First-principles data

According to DFT (LDA), a neutral vacancy on the oxygen sublattice (site 3 of 3) in Na₂O₁₁Sb₄ (space group R3̄c, rhombohedral) (34-atom cell) has a calculated widest gap near the Fermi level of 0.821 eV and a calculated gap between filled and empty levels of 0.821 eV.
According to TPSS, substitutional gallium on the tin site in S₄SnSr₂ (space group Ama2, orthorhombic) (1 in 4) has a calculated widest gap near the Fermi level of 2.693 eV and a calculated gap between filled and empty levels of 0.000 eV.
At the DFT-HSE06 level, AsIn₃P₂ (space group P3m1, trigonal) shows a calculated widest gap near the Fermi level of 0.749 eV and a calculated gap between filled and empty levels of 0.749 eV.
At the DFT-PBEsol level, substitutional arsenic on the tellurium site (site 5 of 5) in ordered Mg₀.₂Cd₀.₄Zn₀.₄Te (space group Imm2, orthorhombic) (20% As) shows a calculated widest gap near the Fermi level of 0.812 eV and a calculated gap between filled and empty levels of 0.000 eV.